| Formula | Space group | Functional | Remark | Result |
|---|---|---|---|---|
| BaCu₄S₃(010) [Cmcm]/Ta₃N₅(001) [Cmcm] junction | - | r²SCAN+rVV10 with HSE06 band edges | - | ΔEv (BaCu₄S₃ relative to Ta₃N₅) 0.902 eV; ΔEc (BaCu₄S₃ relative to Ta₃N₅) -0.466 eV |
| SrGa₂Si₂O₈(011) surface | Pnma, No. 62 | r²SCAN | perhaps lowered by a distortion | specific surface energy 0.99 J m-2 |
| Mo₂B(001) [I4/mcm] covered by Pt(100) [Fm3̄m] | - | r²SCAN+rVV10 | - | interface separation energy 6.46 J m-2; minimum distance across the interface d_min 2.63 Å; CPD 0.874 eV |
| 2D heterostructure WSe₂/BiOBr | - | HSE06 with r²SCAN's spin-orbit shift | - | theoretical band gap of BiOBr 3.08 eV; theoretical band gap of WSe₂ 1.72 eV |